ordered ZnSe0.25S0.75 in P-43m, Mo_Zn, atomically ordered alloy by HSE06 hybrid DFT -> distance from the Mo atom to its nearest neighbour, S (charge -1) 2.48 Å, displacement of the Mo atom from the lattice site (charge -1) 0.42 Å
2H-WS2 in P63/mmc, interstitial Mo by HSE06 hybrid DFT -> distance from the Mo atom to its nearest neighbour, S (charge +2) 2.47 Å, distance from the Mo atom to its nearest neighbour, S (charge 0) 2.27 Å, distance from the Mo atom to its nearest neighbour, S (charge -1) 2.23 Å